Relaxed structures from a DFT study of an O vacancy near the interface of HfO2/SiO2 on Si0.75Ge0.25(001) strained to Si

They can include metastable forms and reference structures, such as a clean host or a free molecule. Learned potentials proposed many of the starting structures, and made any amorphous part.

A periodic cell (Ge22H4Hf33O129Si100, charge +2), relaxed in r2SCAN:
288
Lattice="10.8885 0 0 0 10.8885 0 1.0626 -0.3853 38.1647" pbc="T T T"
O 2.849 2.745 0.129
Si 4.053 3.846 0.206
O 8.324 8.114 0.181
Si 9.484 9.253 0.184
Si 1.592 1.733 0.307
Si 2.004 7.029 0.263
Si 4.084 9.37 0.266
Si 7.215 6.955 0.385
Si 7.508 1.781 0.457
Si 9.155 3.552 0.466
Ge 2.832 0.033 1.548
Si 0.257 8.117 1.498
Si 8.516 0.034 1.636
Si 5.688 2.754 1.608
Si 3.069 5.484 1.643
Ge 5.596 8.158 1.641
Ge 8.312 5.356 1.742
Ge 0.064 2.731 1.778
Si 4.303 1.352 2.923
Si 9.819 6.764 2.942
Ge 1.563 4.184 2.986
Si 1.524 9.496 2.969
Ge 7.028 9.591 2.96
Si 6.92 4.063 3.137
Si 4.336 6.781 3.107
Si 9.765 1.267 3.179
Si 5.616 0.015 4.387
Ge 2.939 2.706 4.375
Si 8.347 2.686 4.444
Si 0.196 5.472 4.447
Ge 8.41 8.129 4.361
Si 2.914 8.173 4.38
Si 5.652 5.445 4.521
Si 0.261 10.814 4.48
Si 1.592 1.334 5.81
Si 6.979 1.333 5.76
Si 4.266 4.074 5.79
Si 9.736 4.063 5.789
Si 1.57 6.816 5.752
Si 7.045 6.798 5.825
Si 4.289 9.518 5.771
Si 9.748 9.484 5.779
Si 2.971 0.006 7.186
Ge 8.355 -0.037 7.162
Si 0.213 2.699 7.179
Ge 5.614 2.681 7.173
Ge 2.904 5.442 7.185
Si 8.41 5.438 7.19
Ge 11.07 8.105 7.194
Si 5.662 8.163 7.18
Si 9.738 1.333 8.534
Si 4.322 6.784 8.549
Ge 1.573 9.527 8.548
Si 4.296 1.33 8.607
Si 1.545 4.064 8.568
Ge 7.006 4.081 8.553
Si 9.726 6.753 8.619
Si 7.007 9.495 8.581
Si 11.037 -0.04 9.936
Si 2.946 2.749 9.931
Si 5.694 -0.011 9.972
Ge 8.361 2.655 9.988
Si 5.631 5.426 9.969
Si 11.095 5.395 9.989
Ge 2.959 8.132 9.982
Si 8.365 8.143 9.968
Si 1.55 1.349 11.154
Si 9.711 4.046 11.328
Si 1.564 6.759 11.35
Si 6.991 6.781 11.296
Si 4.357 9.523 11.306
Si 7.016 1.295 11.436
Si 4.314 4.062 11.377
Si 9.7 9.502 11.372
Ge 2.937 0.067 12.57
Ge 11.051 2.562 12.632
Ge 8.33 5.421 12.735
Si 2.969 5.467 12.729
Si 11.103 8.143 12.709
Si 8.368 -0.067 12.848
Si 5.662 2.684 12.797
Ge 5.673 8.14 12.759
Ge 1.562 4.004 13.918
Si 1.62 9.562 13.928
Si 4.281 1.296 14.118
Si 9.748 6.807 14.085
Si 9.826 1.185 14.196
Si 6.998 4.031 14.19
Si 4.234 6.854 14.18
Ge 7.018 9.479 14.33
Si 2.628 2.451 15.321
Si 10.931 5.178 15.26
Si 8.738 2.9 15.378
Si 3.274 8.719 15.353
Si 5.066 10.375 15.42
Si 5.835 5.706 15.458
Si 0.592 0.018 15.58
Si 8.231 7.804 15.614
O 9.828 4.065 15.796
O 7.076 6.689 15.841
O 1.608 1.294 15.86
H 0.824 5.805 16.341
O 3.048 3.324 16.609
O 8.178 2.175 16.717
H 5.33 -0.107 16.828
O 2.478 8.646 16.81
O 5.082 5.446 16.866
O 8.822 8.122 17.097
Si 1.264 9.508 17.536
O 6.438 3.583 17.983
O 10.084 6.02 18.132
Si 7.833 2.78 18.193
Si 2.57 3.457 18.163
O 1.042 4.044 18.218
O 11.112 8.474 18.216
Si 5.301 4.698 18.285
Si 9.756 7.595 18.339
O 9.185 3.594 18.614
O 1.941 10.404 18.697
O 2.681 2.004 18.816
O 3.802 4.317 18.797
Si 10.486 4.583 18.813
O 7.424 1.597 19.178
O 5.977 5.607 19.43
Si 2.039 0.815 19.683
O 9 7.811 19.768
O 11.414 1.299 20.026
O 6.632 10.123 20.13
Si 7.507 0.585 20.431
O 10.709 4.806 20.376
O 9.103 0.281 20.577
O 2.883 0.548 21.021
Si 6.389 5.221 20.961
Si 10.361 1.056 21.209
O 7.826 4.549 21.216
Si 9.182 8.034 21.379
Hf 5.978 8.841 21.472
O 5.275 4.188 21.563
O 6.384 6.697 21.651
O 10.37 8.979 21.718
O 7.067 1.236 21.827
O 3.234 5.77 21.804
O 10.012 2.447 22.039
Hf 9.703 4.492 21.996
O 4.135 8.243 22.014
O 9.296 6.613 22.21
O 7.846 8.62 22.2
O 2.858 3.143 22.294
Si 3.88 4.38 22.329
O 1.537 7.713 22.296
O 11.016 0.301 22.485
Si 3.001 7.199 22.513
O 5.357 10.31 22.734
Hf 3.145 1.041 22.937
O 11.289 4.834 23.291
Hf 0.683 9.248 23.275
O 2.57 9.968 23.441
Hf 7.571 6.668 23.486
Hf 6.565 0.862 23.711
O 4.89 1.975 23.746
O 1.584 1.826 23.872
O 3.83 4.614 23.986
O 6.465 5.031 23.958
Hf 10.424 1.554 24.111
O 8.854 4.884 24.084
O 8.401 1.999 24.163
O 3.337 7.222 24.189
O 5.867 7.637 24.184
Hf 1.841 3.841 24.318
Hf 4.421 9.209 24.286
O 11.454 7.838 24.807
Hf 10.424 6.043 24.887
O 8.727 7.467 24.937
O 10.63 10.615 24.882
O 6.21 10.152 25.047
Hf 5.029 5.935 25.125
O 3.706 0.344 25.209
Hf 7.494 3.623 25.158
O 10.992 3.089 25.401
O 1.373 5.488 25.616
O 6.572 1.682 25.706
Hf 4.531 2.21 25.88
O 2.706 3.023 26.043
O 5.578 4.024 26.067
Hf 2.146 7.325 26.157
O 3.706 8.778 26.184
O 6.693 6.275 26.465
O 3.751 6.03 26.654
O 8.596 9.774 26.673
O 9.778 5.995 26.758
Hf 6.81 -0.249 26.914
Hf 8.288 7.591 26.933
Hf 10.513 10.429 26.934
O 1.447 0.784 27.001
O 1.268 9.124 27.018
O 7.985 3.759 27.053
Hf 3.009 10.48 27.056
O 9.917 1.462 27.176
Hf 0.926 2.723 27.297
O 4.681 0.89 27.507
O 6.495 8.807 27.709
Hf 6.496 4.917 28.032
O 1.927 6.9 28.218
O 9.961 7.939 28.175
O 7.259 1.128 28.344
O 10.378 3.914 28.354
Hf 8.864 2.496 28.521
O 2.231 3.785 28.469
O 4.894 3.656 28.585
Hf 3.362 5.471 28.631
O 8.009 6.168 28.697
Hf 9.941 5.854 28.896
O 5.209 6.381 28.994
O 2.756 9.713 29.015
O 10.608 10.333 29.021
Hf 0.82 8.511 29.121
Hf 5.587 1.878 29.342
O 0.911 1.864 29.504
Hf 5.762 8.315 29.535
O 7.282 3.465 29.551
O 5.397 10.463 29.799
O 3.724 1.497 30.055
Hf 2.349 2.959 30.342
O 11.052 6.936 30.271
O 9.259 1.874 30.424
O 2.898 5.108 30.527
O 7.375 8.188 30.523
Hf 10.886 0.486 30.727
Hf 3.598 10.349 30.66
O 9.521 4.654 30.896
O 4.397 8.455 31.044
O 0.909 9.357 31.035
O 5.845 2.488 31.39
Hf 7.916 3.23 31.532
O 1.938 0.849 31.756
O 1.049 3.684 31.8
Si 10.567 4.494 32.104
Si 7.698 8.4 32.089
O 3.494 3.374 32.221
O 7.067 4.915 32.23
Hf 11.148 7.858 32.27
O 9.872 0.083 32.428
O 2.379 7.206 32.413
O 9.158 7.844 32.377
O 7.443 9.95 32.456
Hf 2.501 5.177 32.587
Si 4.822 2.591 32.656
O 7.801 1.707 32.801
O 11.22 5.805 32.776
O 6.489 7.584 32.913
O 3.209 9.829 32.856
Si 8.397 0.238 33.059
Si 2.741 0.465 33.135
O 4.251 1.118 33.061
O 4.713 5.932 33.092
Hf 4.046 7.943 33.094
O 9.76 3.571 33.215
Si 6.361 5.93 33.23
O 5.429 3.311 33.999
O 11.202 8.696 34.088
O 1.919 0.767 34.463
O 2.419 5.163 34.566
O 8.258 0.042 34.691
O 7.172 5.826 34.656
Si 9.972 3.416 34.861
O 3.411 7.586 34.977
O 11.497 2.872 35.233
O 8.793 2.486 35.437
O 9.63 4.889 35.43
O 9.256 7.448 35.42
O 3.481 2.527 35.514
Si 5.107 2.779 35.509
Si 10.761 8.107 35.503
Si 1.947 1.95 35.568
Si 8.481 6.037 35.592
Si 2.433 6.419 35.569
Si 7.8 1.219 35.686
O 6.189 1.553 35.674
O 11.823 6.957 35.912
O 5.438 3.767 36.784
O 10.805 9.186 36.77
O 1.847 1.258 37.047
O 2.85 5.83 37.051
O 7.869 5.957 37.111
O 8.11 0.737 37.204
H 5.801 9.563 37.232
H 10.748 3.639 37.341
O 4.035 7.881 37.989

A periodic cell (Ge22H4Hf33O129Si100, charge -2), relaxed in r2SCAN:
288
Lattice="10.8885 0 0 0 10.8885 0 1.0626 -0.3853 38.1647" pbc="T T T"
O 2.842 2.75 0.075
O 8.313 8.114 0.128
Si 4.045 3.85 0.247
Si 9.473 9.255 0.23
Si 1.595 1.734 0.346
Si 1.998 7.046 0.317
Si 4.074 9.371 0.319
Si 7.204 6.966 0.429
Si 7.497 1.786 0.518
Si 9.137 3.544 0.524
Si 0.242 8.119 1.521
Ge 2.823 0.039 1.566
Si 5.67 2.757 1.628
Si 8.51 0.033 1.658
Si 3.065 5.491 1.658
Ge 5.589 8.158 1.663
Ge 0.069 2.727 1.79
Ge 8.295 5.37 1.758
Si 4.294 1.355 2.962
Ge 1.558 4.189 3.025
Si 9.809 6.765 2.983
Si 1.517 9.499 2.996
Ge 7.024 9.592 3.004
Si 4.333 6.781 3.139
Si 9.768 1.263 3.202
Si 6.907 4.068 3.161
Si 5.607 0.021 4.392
Ge 2.932 2.707 4.382
Si 8.344 2.685 4.435
Ge 8.406 8.127 4.371
Si 2.91 8.175 4.385
Si 0.196 5.484 4.453
Si 5.644 5.45 4.534
Si 0.258 10.812 4.49
Si 1.588 1.333 5.828
Si 6.974 1.343 5.771
Si 4.259 4.078 5.809
Si 9.73 4.067 5.795
Si 1.564 6.828 5.773
Si 7.04 6.799 5.847
Si 4.282 9.524 5.787
Si 9.745 9.485 5.8
Ge 8.353 -0.027 7.144
Si 2.969 0.013 7.18
Si 0.204 2.701 7.164
Ge 5.607 2.684 7.159
Si 8.411 5.444 7.18
Ge 2.902 5.453 7.171
Ge 11.066 8.11 7.191
Si 5.653 8.163 7.17
Si 9.736 1.336 8.532
Si 4.297 1.334 8.609
Si 1.537 4.074 8.558
Ge 7 4.089 8.55
Si 4.317 6.786 8.552
Si 9.725 6.754 8.622
Ge 1.57 9.535 8.556
Si 7.004 9.502 8.572
Si 5.692 -0.009 9.947
Si 11.032 -0.028 9.908
Si 2.945 2.761 9.9
Si 5.626 5.436 9.939
Si 8.365 8.153 9.94
Ge 8.359 2.659 9.952
Si 11.091 5.396 9.968
Ge 2.962 8.132 9.959
Si 1.545 1.365 11.135
Si 9.704 4.048 11.312
Si 1.562 6.76 11.338
Si 6.987 6.79 11.275
Si 4.356 9.53 11.296
Si 7.016 1.3 11.414
Si 4.313 4.074 11.355
Si 9.699 9.514 11.353
Ge 2.943 0.083 12.514
Ge 11.044 2.573 12.585
Ge 8.334 5.436 12.678
Si 2.973 5.473 12.7
Ge 5.667 8.142 12.719
Si 11.102 8.155 12.676
Si 8.369 -0.058 12.814
Si 5.657 2.688 12.754
Ge 1.566 4.001 13.892
Si 1.633 9.575 13.896
Si 4.279 1.301 14.085
Si 7.001 4.046 14.142
Si 9.747 6.814 14.058
Si 9.817 1.205 14.169
Si 4.239 6.856 14.163
Ge 7.024 9.479 14.3
Si 10.923 5.177 15.203
Si 2.633 2.446 15.273
Si 8.734 2.925 15.318
Si 3.285 8.731 15.307
Si 5.85 5.709 15.405
Si 5.063 10.374 15.365
Si 0.595 0.035 15.514
Si 8.23 7.809 15.567
O 9.822 4.079 15.803
O 1.604 1.31 15.861
O 7.074 6.698 15.85
H 0.804 5.801 16.301
O 3.062 3.303 16.594
O 8.161 2.214 16.682
H 5.317 -0.108 16.779
O 5.126 5.404 16.841
O 2.49 8.664 16.788
O 8.817 8.114 17.082
Si 1.262 9.532 17.47
Si 2.581 3.451 18.127
O 6.433 3.548 18.086
Si 7.851 2.769 18.164
O 1.052 4.039 18.222
O 10.098 6.028 18.154
O 11.124 8.489 18.198
Si 5.303 4.691 18.265
Si 9.77 7.611 18.299
O 9.192 3.59 18.621
O 1.928 10.404 18.686
O 2.686 2.017 18.833
O 3.799 4.323 18.783
Si 10.494 4.579 18.788
O 7.506 1.547 19.142
O 5.954 5.617 19.431
Si 2.039 0.808 19.66
O 9.026 7.825 19.758
O 11.414 1.296 20.031
O 6.645 10.112 20.125
Si 7.529 0.572 20.414
O 10.708 4.783 20.369
O 9.115 0.245 20.623
Si 6.378 5.212 20.946
O 2.874 0.553 21.019
Si 10.374 1.045 21.215
O 7.816 4.544 21.224
Si 9.187 8.023 21.364
Hf 5.98 8.824 21.448
O 5.269 4.181 21.569
O 6.373 6.679 21.66
O 7.069 1.24 21.801
O 3.231 5.765 21.827
O 10.36 8.967 21.761
O 10.016 2.435 22.048
Hf 9.704 4.485 21.977
O 4.131 8.237 22.006
O 9.296 6.6 22.201
O 7.842 8.596 22.186
O 2.845 3.148 22.303
Si 3.879 4.373 22.34
O 1.537 7.708 22.313
O 11.036 0.299 22.495
Si 3.004 7.2 22.524
O 5.399 10.277 22.721
Hf 3.139 1.044 22.934
O 11.278 4.826 23.296
Hf 0.687 9.251 23.29
O 2.579 9.966 23.437
Hf 7.567 6.657 23.479
Hf 6.586 0.858 23.69
O 4.91 1.963 23.707
O 1.578 1.828 23.886
O 3.837 4.598 24.002
O 6.454 5.027 23.969
Hf 10.424 1.556 24.115
O 8.844 4.888 24.093
O 8.403 2.005 24.158
O 3.341 7.221 24.196
O 5.87 7.631 24.189
Hf 1.837 3.836 24.327
Hf 4.427 9.221 24.291
O 11.45 7.844 24.82
Hf 10.418 6.046 24.886
O 8.721 7.472 24.931
O 10.635 10.619 24.895
Hf 5.026 5.942 25.138
O 6.205 10.156 25.051
O 3.706 0.344 25.203
Hf 7.479 3.621 25.162
O 10.983 3.09 25.411
O 1.369 5.497 25.613
O 6.562 1.695 25.688
Hf 4.505 2.215 25.831
O 2.683 3.042 26.07
O 5.571 4.036 26.094
Hf 2.14 7.331 26.175
O 3.703 8.773 26.19
O 6.688 6.294 26.47
O 3.744 6.037 26.666
O 8.584 9.795 26.679
O 9.784 6.014 26.76
Hf 6.759 -0.23 26.921
Hf 8.285 7.62 26.931
Hf 10.501 10.433 26.948
O 1.448 0.792 27.021
O 1.267 9.135 27.03
O 7.984 3.775 27.053
Hf 3.023 10.49 27.057
O 9.919 1.471 27.19
Hf 0.928 2.729 27.311
O 4.71 0.926 27.5
O 6.52 8.802 27.722
Hf 6.496 4.938 28.036
O 1.923 6.913 28.23
O 9.962 7.967 28.171
O 7.265 1.151 28.344
O 10.375 3.932 28.358
Hf 8.861 2.511 28.525
O 2.221 3.808 28.485
O 4.877 3.736 28.646
Hf 3.376 5.481 28.654
O 8.012 6.188 28.699
Hf 9.943 5.873 28.896
O 5.212 6.418 29
O 2.749 9.734 29.034
O 10.605 10.35 29.035
Hf 0.82 8.527 29.136
Hf 5.58 1.909 29.319
O 0.908 1.884 29.515
O 7.282 3.487 29.548
Hf 5.765 8.341 29.542
O 5.403 10.491 29.792
O 3.719 1.52 30.037
O 11.045 6.952 30.273
O 9.258 1.892 30.425
Hf 2.348 2.981 30.355
O 2.886 5.132 30.542
O 7.373 8.206 30.538
Hf 10.885 0.504 30.741
Hf 3.608 10.375 30.67
O 9.523 4.669 30.902
O 4.403 8.486 31.052
O 0.891 9.371 31.052
O 5.837 2.521 31.385
Hf 7.908 3.25 31.54
O 1.94 0.863 31.753
O 1.044 3.693 31.814
Si 10.561 4.504 32.12
Si 7.697 8.413 32.105
O 3.493 3.39 32.227
O 7.064 4.939 32.231
Hf 11.149 7.877 32.306
O 9.867 0.112 32.437
O 2.378 7.221 32.419
O 9.157 7.853 32.374
O 7.449 9.963 32.468
Hf 2.497 5.19 32.616
Si 4.825 2.61 32.666
O 7.788 1.717 32.782
O 11.22 5.818 32.779
O 6.49 7.6 32.926
O 3.2 9.844 32.857
O 4.254 1.122 33.026
Si 8.393 0.26 33.08
Si 2.739 0.483 33.142
O 4.715 5.951 33.095
Hf 4.04 7.957 33.119
O 9.75 3.586 33.224
Si 6.364 5.944 33.251
O 5.428 3.319 34.008
O 11.178 8.722 34.101
O 1.915 0.785 34.459
O 2.435 5.191 34.577
O 8.25 0.067 34.701
O 7.174 5.836 34.664
Si 9.969 3.43 34.887
O 3.405 7.603 34.975
O 11.498 2.88 35.219
O 8.777 2.499 35.419
O 9.625 4.908 35.427
O 9.245 7.46 35.403
O 3.477 2.538 35.479
Si 5.104 2.794 35.54
Si 10.744 8.13 35.535
Si 1.947 1.955 35.596
Si 8.474 6.053 35.632
Si 2.432 6.437 35.608
Si 7.795 1.232 35.727
O 6.182 1.558 35.66
O 11.808 6.96 35.87
O 5.438 3.778 36.796
O 10.809 9.191 36.79
O 1.857 1.254 37.05
O 2.836 5.859 37.072
O 7.858 5.969 37.128
O 8.114 0.759 37.225
H 5.794 9.557 37.276
H 10.688 3.591 37.363
O 4.023 7.891 37.987

A periodic cell (Ge22H4Hf33O129Si100, charge -1, net moment 1 μB), relaxed in r2SCAN:
288
Lattice="10.8885 0 0 0 10.8885 0 1.0626 -0.3853 38.1647" pbc="T T T"
O 2.842 2.748 0.072
O 8.313 8.114 0.125
Si 4.045 3.848 0.242
Si 9.473 9.255 0.224
Si 1.594 1.734 0.34
Si 1.997 7.045 0.312
Si 4.071 9.371 0.307
Si 7.204 6.965 0.422
Si 7.498 1.786 0.509
Si 9.138 3.548 0.512
Si 0.241 8.12 1.518
Ge 2.822 0.039 1.559
Si 5.67 2.756 1.624
Si 8.508 0.032 1.653
Si 3.064 5.489 1.654
Ge 5.588 8.16 1.653
Ge 0.067 2.73 1.783
Ge 8.297 5.37 1.752
Si 4.292 1.355 2.956
Ge 1.557 4.189 3.018
Si 9.807 6.766 2.979
Si 1.517 9.5 2.99
Ge 7.02 9.592 2.995
Si 4.333 6.782 3.131
Si 9.766 1.266 3.195
Si 6.909 4.069 3.154
Si 5.607 0.02 4.388
Ge 2.93 2.709 4.377
Si 8.343 2.687 4.436
Si 0.197 5.484 4.449
Ge 8.403 8.131 4.367
Si 2.91 8.176 4.383
Si 5.644 5.45 4.53
Si 0.256 10.815 4.487
Si 1.587 1.336 5.824
Si 6.973 1.343 5.768
Si 4.257 4.079 5.804
Si 9.731 4.069 5.794
Si 1.563 6.828 5.769
Si 7.039 6.801 5.842
Si 4.283 9.524 5.784
Si 9.741 9.488 5.796
Ge 8.351 -0.025 7.146
Si 2.967 0.014 7.179
Si 0.204 2.704 7.166
Ge 5.607 2.686 7.158
Si 8.409 5.445 7.18
Ge 2.901 5.455 7.171
Ge 11.065 8.112 7.188
Si 5.653 8.166 7.172
Si 9.735 1.338 8.534
Ge 6.999 4.089 8.549
Si 4.296 1.337 8.606
Si 1.538 4.076 8.559
Si 4.315 6.789 8.553
Si 9.724 6.756 8.62
Ge 1.567 9.535 8.553
Si 7.003 9.505 8.573
Si 5.691 -0.007 9.95
Si 11.033 -0.027 9.911
Si 2.944 2.761 9.904
Si 5.627 5.436 9.941
Si 8.363 8.154 9.944
Ge 8.357 2.663 9.956
Si 11.09 5.399 9.97
Ge 2.958 8.136 9.961
Si 1.544 1.367 11.138
Si 9.702 4.053 11.315
Si 1.561 6.763 11.34
Si 6.985 6.792 11.278
Si 4.354 9.534 11.297
Si 7.014 1.304 11.416
Si 4.312 4.075 11.358
Si 9.699 9.515 11.356
Ge 2.941 0.086 12.521
Ge 11.044 2.577 12.59
Ge 8.332 5.44 12.686
Si 2.971 5.475 12.704
Ge 5.666 8.146 12.722
Si 11.101 8.156 12.681
Si 8.366 -0.056 12.818
Si 5.657 2.69 12.761
Ge 1.563 4.005 13.898
Si 1.632 9.576 13.899
Si 4.279 1.303 14.092
Si 7.002 4.046 14.15
Si 9.745 6.818 14.065
Si 9.817 1.207 14.171
Si 4.24 6.857 14.164
Ge 7.02 9.482 14.304
Si 10.923 5.182 15.212
Si 2.633 2.449 15.279
Si 8.736 2.925 15.327
Si 3.284 8.728 15.312
Si 5.849 5.712 15.412
Si 5.062 10.374 15.375
Si 0.594 0.039 15.517
Si 8.226 7.813 15.573
O 9.823 4.081 15.808
O 1.606 1.31 15.866
O 7.073 6.7 15.859
H 0.803 5.807 16.31
O 3.063 3.308 16.597
O 8.166 2.213 16.691
H 5.313 -0.108 16.79
O 5.118 5.412 16.845
O 2.484 8.662 16.79
O 8.814 8.124 17.087
Si 1.258 9.532 17.47
Si 2.58 3.46 18.129
O 6.436 3.558 18.079
Si 7.852 2.778 18.168
O 1.052 4.049 18.222
O 10.091 6.035 18.157
O 11.12 8.495 18.206
Si 5.302 4.697 18.265
Si 9.765 7.618 18.303
O 9.193 3.597 18.629
O 1.928 10.408 18.68
O 2.678 2.025 18.837
O 3.802 4.325 18.789
Si 10.495 4.588 18.788
O 7.503 1.563 19.154
O 5.956 5.622 19.432
Si 2.029 0.812 19.651
O 9.022 7.833 19.764
O 11.402 1.294 20.024
O 6.638 10.127 20.136
Si 7.518 0.59 20.424
O 10.712 4.793 20.37
O 9.1 0.256 20.651
Si 6.378 5.219 20.945
O 2.863 0.555 21.012
Si 10.373 1.051 21.219
O 7.818 4.557 21.231
Si 9.185 8.033 21.368
Hf 5.981 8.831 21.451
O 5.27 4.187 21.57
O 6.37 6.687 21.66
O 7.044 1.261 21.806
O 3.232 5.776 21.817
O 10.355 8.98 21.769
Hf 9.708 4.494 21.973
O 4.137 8.248 22.035
O 10.021 2.443 22.055
O 9.298 6.61 22.207
O 7.838 8.604 22.192
O 2.845 3.154 22.299
Si 3.876 4.382 22.331
O 1.538 7.718 22.313
O 11.051 0.31 22.494
Si 3.002 7.204 22.526
O 5.385 10.292 22.728
Hf 3.128 1.046 22.915
O 11.283 4.834 23.297
Hf 0.687 9.257 23.292
O 2.581 9.974 23.445
Hf 7.569 6.657 23.476
Hf 6.568 0.868 23.69
O 4.883 1.964 23.729
O 1.589 1.834 23.888
O 3.832 4.611 23.993
O 6.46 5.026 23.968
Hf 10.428 1.562 24.113
O 8.85 4.888 24.095
O 8.402 1.998 24.163
O 3.337 7.222 24.201
O 5.87 7.63 24.198
Hf 1.839 3.846 24.325
Hf 4.43 9.213 24.286
O 11.452 7.846 24.823
Hf 10.419 6.049 24.887
O 8.719 7.469 24.936
O 10.632 10.623 24.891
O 6.211 10.159 25.047
Hf 5.029 5.936 25.136
O 3.709 0.341 25.222
Hf 7.49 3.623 25.163
O 10.99 3.09 25.412
O 1.37 5.496 25.619
O 6.566 1.69 25.693
Hf 4.521 2.206 25.861
O 2.701 3.033 26.057
O 5.575 4.026 26.081
Hf 2.147 7.329 26.17
O 3.708 8.779 26.19
O 6.691 6.284 26.475
O 3.749 6.032 26.662
O 8.595 9.784 26.677
O 9.779 6.008 26.761
Hf 6.801 -0.234 26.912
Hf 8.289 7.601 26.934
Hf 10.514 10.433 26.947
O 1.452 0.789 27.011
O 1.272 9.132 27.029
O 7.986 3.768 27.056
Hf 3.017 10.484 27.066
O 9.92 1.467 27.189
Hf 0.931 2.727 27.312
O 4.694 0.906 27.509
O 6.497 8.822 27.715
Hf 6.5 4.927 28.041
O 1.935 6.913 28.228
O 9.963 7.955 28.176
O 7.262 1.145 28.342
O 10.38 3.927 28.355
Hf 8.868 2.507 28.532
O 2.23 3.8 28.477
O 4.892 3.693 28.616
Hf 3.373 5.479 28.651
O 8.012 6.182 28.701
Hf 9.944 5.865 28.906
O 5.215 6.402 29
O 2.759 9.729 29.034
O 10.61 10.344 29.03
Hf 0.822 8.52 29.138
Hf 5.588 1.895 29.349
O 0.912 1.878 29.505
Hf 5.761 8.336 29.545
O 7.289 3.48 29.555
O 5.407 10.492 29.811
O 3.721 1.515 30.044
O 11.057 6.942 30.269
O 9.266 1.887 30.425
Hf 2.348 2.976 30.356
O 2.896 5.119 30.537
O 7.373 8.201 30.529
Hf 10.89 0.496 30.742
Hf 3.608 10.371 30.679
O 9.527 4.669 30.894
O 4.401 8.478 31.048
O 0.895 9.365 31.048
O 5.84 2.513 31.39
Hf 7.917 3.247 31.55
O 1.938 0.858 31.753
O 1.045 3.69 31.808
Si 10.564 4.503 32.115
Si 7.7 8.405 32.098
O 3.492 3.382 32.225
O 7.063 4.933 32.227
Hf 11.152 7.872 32.309
O 9.869 0.102 32.432
O 2.382 7.214 32.416
O 9.16 7.843 32.361
O 7.453 9.954 32.462
Hf 2.502 5.185 32.618
Si 4.823 2.603 32.67
O 7.792 1.706 32.778
O 11.223 5.814 32.778
O 6.49 7.593 32.917
O 3.197 9.837 32.854
O 4.252 1.113 33.022
Si 8.396 0.249 33.078
Si 2.737 0.476 33.143
O 4.714 5.945 33.092
Hf 4.04 7.951 33.123
O 9.745 3.583 33.212
Si 6.364 5.938 33.248
O 5.429 3.314 34.006
O 11.178 8.72 34.098
O 1.912 0.778 34.459
O 2.434 5.185 34.575
O 8.25 0.059 34.698
O 7.172 5.832 34.66
Si 9.966 3.425 34.879
O 3.403 7.596 34.974
O 11.496 2.878 35.208
O 8.773 2.495 35.408
O 9.624 4.905 35.415
O 9.244 7.458 35.396
O 3.475 2.534 35.473
Si 5.103 2.788 35.538
Si 10.742 8.127 35.532
Si 1.944 1.953 35.592
Si 8.474 6.05 35.625
Si 2.428 6.431 35.607
Si 7.794 1.227 35.721
O 6.181 1.552 35.657
O 11.806 6.957 35.867
O 5.438 3.774 36.792
O 10.809 9.19 36.785
O 1.851 1.256 37.047
O 2.832 5.854 37.071
O 7.861 5.965 37.122
O 8.117 0.758 37.218
H 5.788 9.559 37.264
H 10.689 3.592 37.351
O 4.021 7.889 37.981
